Calculated properties

Ca$_2$LaS$_3$ (No. 164) | r²SCAN | D(E) averaged from about 0.2 eV below to about 0.2 eV above E$_F$ 0.268 states/eV per atom | Voigt–Reuss–Hill shear modulus 42.67 GPa | E$_{Hill}$ 105.7 GPa | C$_{11}$ 119.6 GPa | C$_{12}$ 34.87 GPa | C$_{13}$ 46.28 GPa
Al$_2$GaTi (No. 139) | GGA-PBEsol | D(E) averaged from about 0.2 eV below to about 0.2 eV above E$_F$ 0.395 states/eV per atom | mean carrier speed at the Fermi energy 5.179 10⁵ m/s | Voigt–Reuss–Hill shear modulus 88.04 GPa | E$_{Hill}$ 209.5 GPa | C$_{11}$ 201.6 GPa | C$_{12}$ 101.5 GPa
InIrZnZr (No. 216), uniaxial [110] strain of +1% | AM05 | D(E) averaged from about 0.2 eV below to about 0.2 eV above E$_F$ 0.216 states/eV per atom | mean carrier speed at the Fermi energy 2.629 10⁵ m/s
Co$_3$PtSr$_2$ (No. 166) | PBEsol+SOC | D(E) averaged from about 0.2 eV below to about 0.2 eV above E$_F$ 1.121 states/eV per atom | maximum spin magnetic moment on a single atom 1.545 μ_B | magnitude of the largest atomic orbital magnetic moment 0.130 μ_B
Al$_2$CuLi$_4$Zn (No. 65) | vdW-DF-cx | D(E) averaged from about 0.2 eV below to about 0.2 eV above E$_F$ 0.300 states/eV per atom
In$_2$IrMg$_4$Pd (No. 187), lattice fixed to that of Mg$_4$IrNiIn$_2$ | HSE12s | D(E) averaged from about 0.2 eV below to about 0.2 eV above E$_F$ 0.426 states/eV per atom
HfS$_3$SeSn (No. 6), lattice fixed to that of TiSnS$_3$Se | rVV10 | D(E) averaged from about 0.2 eV below to about 0.2 eV above E$_F$ 0.182 states/eV per atom
ordered Hf$_{0.5}$Zr$_{0.5}$Co$_2$ (No. 216) | TM | D(E) averaged from about 0.2 eV below to about 0.2 eV above E$_F$ 1.306 states/eV per atom
InMg$_2$Rh$_3$ (No. 65) | GGA-PBEsol | D(E) averaged from about 0.2 eV below to about 0.2 eV above E$_F$ 0.405 states/eV per atom | Voigt–Reuss–Hill shear modulus 74.73 GPa | E$_{Hill}$ 191.2 GPa | Poisson's ratio (Voigt–Reuss–Hill average) 0.279 | longitudinal wave velocity of the polycrystalline aggregate 5.325 km s⁻¹ | polycrystalline shear wave velocity 2.946 km s⁻¹
CdNbNi$_2$ (No. 123), lattice fixed to that of CdNbPt$_2$ | BEEF-vdW | D(E) averaged from about 0.2 eV below to about 0.2 eV above E$_F$ 0.847 states/eV per atom
delafossite CoO$_2$Pd (No. 166), at 10 GPa | LDA | D(E) averaged from about 0.2 eV below to about 0.2 eV above E$_F$ 0.135 states/eV per atom
TiPd7 (Fm-3m), +3% biaxial strain in the (001) plane, other dimensions held | HISS | D(E) averaged from about 0.2 eV below to about 0.2 eV above E$_F$ 0.491 states/eV per atom | strain-induced change in total energy 30.44 meV/atom | mean biaxial stress (tension positive) 10.09 GPa
Cd$_3$S$_4$Sn (No. 123) | LDA | D(E) averaged from about 0.2 eV below to about 0.2 eV above E$_F$ 0.151 states/eV per atom
ZrMoZn4 (F-43m), -0.5% biaxial strain in the (111) plane | r²SCAN | D(E) averaged from about 0.2 eV below to about 0.2 eV above E$_F$ 0.403 states/eV per atom | strain-induced change in total energy 0.686 meV/atom | mean biaxial stress (tension positive) -1.512 GPa
Mo$_2$TaZr (No. 225) | r²SCAN | D(E) averaged from about 0.2 eV below to about 0.2 eV above E$_F$ 1.132 states/eV per atom | mean carrier speed at the Fermi energy 5.231 10⁵ m/s | direction-averaged Drude plasma frequency 8.021 eV | directionally averaged resistivity–mean free path product 5.213 10⁻¹⁶ Ω m²
CuNiW$_2$ (No. 25) | HSE | D(E) averaged from about 0.2 eV below to about 0.2 eV above E$_F$ 0.410 states/eV per atom | mean carrier speed at the Fermi energy 5.080 10⁵ m/s